Nb4Ta2As3P3 (P1, triclinic), Hf substituting for Nb (Hf(Nb)) (site 3 of 4), 1 of 16 replaced
functional: GGA-PBEsol
remark: doubtful: it relaxed to a cell whose proportions differ from the given one's by over 8%
DOS within ~0.4 eV of EF: 0.308 states/eV per atom

Zn6Pt4La (P-6m2, hexagonal)
functional: GGA-PBEsol
DOS within ~0.4 eV of EF: 0.360 states/eV per atom

Sc7TaAg4Zn4 (I4/mmm), middle pair
functional: HSE
DOS within ~0.4 eV of EF: 0.535 states/eV per atom

GaAu2CaGe (P4/nmm, tetragonal), neutral antisite Au on the Ge sublattice (Au(Ge)), supercell size: 30 atoms
functional: HISS
DOS within ~0.4 eV of EF: 0.335 states/eV per atom

linzhiite (iron disilicide)
functional: WC
DOS within ~0.4 eV of EF: 0.407 states/eV per atom

BaSrZn2 (R3m), neutral Ba vacancy, 28-atom cell
functional: GGA-PBEsol
DOS within ~0.4 eV of EF: 0.896 states/eV per atom

Zn2Pd5La5 (C2/m, monoclinic), neutral La vacancy (V(La)) (10-fold site), supercell size: 36 atoms
functional: r²SCAN
DOS within ~0.4 eV of EF: 0.666 states/eV per atom

IrWNbO9 (P3, trigonal)
functional: HSE
DOS within ~0.4 eV of EF: 0.240 states/eV per atom

Ta5C2N3 (Cm, monoclinic), neutral Ta vacancy (V(Ta)) (site 1 of 5), supercell size: 30 atoms
functional: HSE
DOS within ~0.4 eV of EF: 0.339 states/eV per atom

IrFe3 (Fm-3m, cubic)
functional: OFR2
DOS within ~0.4 eV of EF: 0.657 states/eV per atom
spin polarization near EF: 0.09 %
largest on-site spin moment: 2.849 Bohr magnetons

BaNiGe3 (Fmm2)
functional: GGA-PBEsol
DOS within ~0.4 eV of EF: 0.369 states/eV per atom

SnZn3Pd4La4 (Pm, monoclinic)
functional: r²SCAN
DOS within ~0.4 eV of EF: 0.526 states/eV per atom
arithmetic mean of the Voigt and Reuss shear moduli: 20.09 GPa
E_Hill: 55.58 GPa
enthalpy of mixing ΔH_mix from the Pnma end members LaPdZn and LaPdSn: 5.894 meV/atom
Hill-averaged Poisson ratio: 0.383
longitudinal acoustic velocity (polycrystalline average): 3.626 km s⁻¹

InZr4Ge (P4/mcc, tetragonal), Cd substituting for In (Cd(In)), dopant: Cd, 12.5%
functional: r²SCAN+D3(BJ)-ATM
remark: doubtful
DOS within ~0.4 eV of EF: 0.776 states/eV per atom

FeNb2B2 (P4/mbm, tetragonal)
functional: PBEsol+SOC
DOS within ~0.4 eV of EF: 0.529 states/eV per atom
largest on-site spin moment: 1.611 Bohr magnetons
maximum absolute site-resolved orbital moment m_orb: 0.043 Bohr magnetons

Ru2LaSiP (Fmm2, orthorhombic)
functional: r²SCAN
DOS within ~0.4 eV of EF: 0.386 states/eV per atom

VNb2HfN4 (P3m1, trigonal), neutral N self-interstitial (N(i)), supercell size: 32 atoms
functional: HSE
DOS within ~0.4 eV of EF: 0.232 states/eV per atom

Cu3AgSr2As4 (P-4m2, tetragonal), neutral As vacancy (V(As)) (site 2 of 3), supercell size: 30 atoms
functional: HISS
DOS within ~0.4 eV of EF: 0.258 states/eV per atom

Ag2Ba3 (R-3, rhombohedral), Ca substituting for Ba (Ca(Ba)) (14-fold site), 1 of 18 replaced
functional: r²SCAN
DOS within ~0.4 eV of EF: 0.953 states/eV per atom

LaYS2 (R-3m), neutral La vacancy, 28-atom cell
functional: r²SCAN+SOC
DOS within ~0.4 eV of EF: 0.417 states/eV per atom

TaNb4W5 (P4/mmm)
functional: r²SCAN
DOS within ~0.4 eV of EF: 0.718 states/eV per atom

IrRuO4 (Cmmm, orthorhombic)
functional: HISS
DOS within ~0.4 eV of EF: 0.277 states/eV per atom

NiPdGe2 (P21/m, monoclinic)
functional: r²SCAN+rVV10
DOS within ~0.4 eV of EF: 0.312 states/eV per atom

Rh6CaGe3Sb (P-6m2, hexagonal)
functional: r²SCAN
DOS within ~0.4 eV of EF: 0.376 states/eV per atom

A15 IrMo3, Li substituting for Ir (Li(Ir)), 1 of 8 replaced
functional: r²SCAN
DOS within ~0.4 eV of EF: 0.967 states/eV per atom

Pt3RuLa2As4 (P-4m2, tetragonal), neutral As vacancy (V(As)) (site 3 of 3), supercell size: 30 atoms
functional: r²SCAN
DOS within ~0.4 eV of EF: 0.511 states/eV per atom

CuAl2-type dichromium boride
functional: vdW-DF2
DOS within ~0.4 eV of EF: 0.897 states/eV per atom

V6MoAl (Amm2)
functional: GGA-PBEsol
DOS within ~0.4 eV of EF: 1.086 states/eV per atom

ZnFe14Ge (Cmmm, orthorhombic)
functional: r²SCAN
DOS within ~0.4 eV of EF: 0.603 states/eV per atom
spin polarization near EF: -45.44 %
largest on-site spin moment: 2.836 Bohr magnetons

In5AgY3 (P31m, trigonal), neutral In vacancy (V(In)) (12-fold site), supercell size: 27 atoms
functional: vdW-DF
DOS within ~0.4 eV of EF: 0.467 states/eV per atom

TiZrTe3 (P-1, triclinic), Se substituting for Te (Se(Te)) (4-fold site), 1 of 18 replaced
functional: r²SCAN
DOS within ~0.4 eV of EF: 0.634 states/eV per atom

rock-salt titanium(IV) carbide (Fm-3m, cubic), Ca substituting for Ti (Ca(Ti)), 1 of 16 replaced
functional: GGA-PBEsol
DOS within ~0.4 eV of EF: 0.227 states/eV per atom

Y3Co2Al9 (C2/m), neutral Al-on-Y antisite (12-fold site), 28-atom cell
functional: GGA-PBEsol
remark: doubtful: it relaxed to a cell whose proportions differ from the given one's by over 8%
DOS within ~0.4 eV of EF: 0.427 states/eV per atom